unsupported 6-cation-layer ZrO2 (110) slab cleaved from the tetragonal P42/nmc phase, indexed on a 3.6 × 3.6 × 5.2 Å cell, bare by one-shot HSE06 on r2SCAN+rVV10 orbitals and geometries (remark: not checked against measurements; it may have no barrier to the lower form; only metastable; the k-mesh can miss a band edge) → electron affinity E_vac − EC (bulk EC, avg. of both faces) 3.02 eV
isolated slab with 6 metal-atom layers built from bulk antipolar Pbca Hf0.5Zr0.5O2 in the (001) orientation, indexed on a 10.0 × 5.2 × 5.1 Å cell, Hf and Zr in alternate planes, at +1.5% biaxial strain, bare by one-shot HSE06 on r2SCAN+rVV10 orbitals and geometries (remark: not checked against measurements; the k-mesh can miss a band edge) → electron affinity E_vac − EC (bulk EC, avg. of both faces) 3.38 eV
Pca2_1 HfO2 (001) slab in vacuum (4 cation layers), polar axis c, with 2 H2O taken up on each face per 26 Å² cell by one-shot HSE06 on r2SCAN+rVV10 orbitals and geometries (remark: not checked against measurements; it may have no barrier to the lower form; sensitive to the arrangement of H; only metastable; the k-mesh can miss a band edge) → bulk-based EA of the positively polarized surface -0.94 eV, E_vac − E_CBM(bulk) at the negative polar face -0.22 eV